LiScPdGe (space group F-43m), (1 1 0)-oriented surface, d_slab = 4.4 Å / HSEsol / vacuum work function: 3.18 eV
ThAu2Si2 (space group I4/mmm), (1 0 0)-oriented surface, d_slab = 4.3 Å / DFT-PBEsol / vacuum work function: 4.32 eV
ordered Hf0.5Zr0.5Ga (space group I41md), (1 1 0)-oriented surface, d_slab = 5.4 Å / DFT (LDA) / vacuum work function: 4.97 eV
Ti3AgS6 (space group R-3), (11-20) surface, 11.7 Å film / r²SCAN+D3(BJ)-ATM / vacuum work function: 5.46 eV
V4N3, (100) film, about 8 Å thick, with Nb for the outermost V / DFT-HSE06 / vacuum work function: 3.78 eV
PtPd8 (space group I4/mmm), (0 0 1)-oriented surface, d_slab = 5.8 Å / DFT-r2SCAN / vacuum work function: 5.19 eV
Ba2NiCu (space group R3m), (11-20) surface, 6.4 Å film / DFT-PBEsol / vacuum work function: 2.53 eV
TiNi2CuAl2 (space group Amm2), (0 1 0)-oriented surface, d_slab = 6.3 Å / DFT-r2SCAN / vacuum work function: 4.57 eV
LaTe2S, 2D form / DFT-HSE06 (remark: doubtful) / vacuum work function: 4.90 eV
TiNbMo2N4 (space group P-6m2), (11-20) surface, 4.3 Å film / r²SCAN+SOC / vacuum work function: 3.74 eV
HfNiGe2 (space group P4/nmm), (100) surface, 5.7 Å film / HISS+SOC (remark: doubtful) / vacuum work function: 4.53 eV
Ge2Te3, 2D form / DFT-PBEsol / vacuum work function: 4.96 eV
CoPdNi4 (space group P3m1), (11-20)-oriented surface, d_slab = 6.3 Å / DFT-HSE06 (remark: doubtful: the run may have ended in a false, metastable or unconverged electronic or spin state) / vacuum work function: 4.14 eV
LaCoC (space group P21/c), (0 1 0)-oriented surface, d_slab = 9.3 Å / DFT (LDA) / vacuum work function: 2.83 eV
SrPdAuAs2 (space group P4/nmm), (100) surface, 6.7 Å film / DFT-PBEsol / vacuum work function: 4.23 eV
MnBiO4 (space group Cmmm), (0 1 0)-oriented surface, d_slab = 10.1 Å / DFT-r2SCAN / vacuum work function: 6.11 eV
Sr2Ag (space group C2/m), (0 0 1)-oriented surface, d_slab = 15.0 Å / DFT-HSE06 / vacuum work function: 2.51 eV
Zr3Ir (space group I-42m), (1 0 1)-oriented surface, d_slab = 12.5 Å / DFT-PBEsol / vacuum work function: 3.94 eV
Y2RhGa3 (space group P63/mmc), (10-10)-oriented surface, d_slab = 14.2 Å / vdW-DF2 / vacuum work function: 3.45 eV
NbZnGa (space group P4/nmm), (1 0 0)-oriented surface, d_slab = 9.2 Å / optB86b-vdW / vacuum work function: 4.52 eV
Au6CuIn2 (space group P42/mnm), (0 0 1)-oriented surface, d_slab = 8.0 Å / DFT-r2SCAN / vacuum work function: 4.54 eV
AgGeSeS2 (space group C2/m), 2D form, 2 ML / HSE06+D3(BJ) / vacuum work function: 5.92 eV
Zr3FeCu (space group C2/m), (1 0 0)-oriented surface, d_slab = 3.9 Å / DFT-r2SCAN / vacuum work function: 2.93 eV
Ba2Mg3Pt2 (space group C2/m), (1 1 0)-oriented surface, d_slab = 12.0 Å / DFT-r2SCAN / vacuum work function: 2.28 eV
ZrMoSi (space group Pnma), (1 0 0)-oriented surface, d_slab = 13.9 Å / mBEEF / vacuum work function: 2.97 eV
Zr4CoGa (space group P4/mcc), (1 0 1)-oriented surface, d_slab = 4.1 Å / DFT-r2SCAN / vacuum work function: 3.59 eV
Zr4Co (space group Ibam), (0 1 0)-oriented surface, d_slab = 12.6 Å / DFT (LDA) / vacuum work function: 3.68 eV
Zr2Co2Sn (space group Cmmm), (110) surface, 3.7 Å film / DFT-HSE06 / vacuum work function: 3.39 eV
La6RhCo2 (space group P-31m), (11-20) surface, 3.5 Å film / r²SCAN+rVV10 / vacuum work function: 2.83 eV
Sr2InSn (space group P21/m), (1 0 0)-oriented surface, d_slab = 18.7 Å / rev-vdW-DF2 / vacuum work function: 3.19 eV
Zr3NbTe8 (space group R-3m), 2D form, 2 ML / rVV10 (remark: doubtful) / vacuum work function: 4.91 eV
Zr4C3P (space group R-3m), (11-20)-oriented surface, d_slab = 5.1 Å / r²SCAN+SOC / vacuum work function: 3.64 eV